DFT results

PW91 predicts that RuSi in R-3m has an average DOS within approximately ±0.4 eV of the Fermi level of 0.168 states/eV per atom.